Calculated properties

We ran r2SCAN meta-GGA on iridium-193 Mössbauer spectra of TaIrAl2 (space group P4/mmm, tetragonal) and found that its Ir quadrupole splitting is 2.10 mm/s, its Vzz(Ir) is 13.6 ×10²¹ V/m² and its ηQ(Ir) is 0.00. When gold-197 Mössbauer spectra of RbK2Au3P2 (space group R-3m, rhombohedral) is calculated with r2SCAN+rVV10, the Au quadrupole splitting is -5.61 mm/s, the Vzz(Au) is -52.8 ×10²¹ V/m² and the ηQ(Au) is 0.09. When the 193Ir Mössbauer spectrum of Y2ScIrGa3Ge2 (space group Amm2) is calculated with r2SCAN meta-GGA, the Ir quadrupole splitting is -0.87 mm/s, the Vzz(Ir) is -5.08 ×10²¹ V/m² and the ηQ(Ir) is 0.84. We ran r2SCAN meta-GGA on gold-197 Mössbauer spectra of Cu2AuGe4 (space group C2/m, monoclinic) and found that its Au quadrupole splitting is -1.46 mm/s, its Vzz(Au) is -13.7 ×10²¹ V/m² and its ηQ(Au) is 0.06.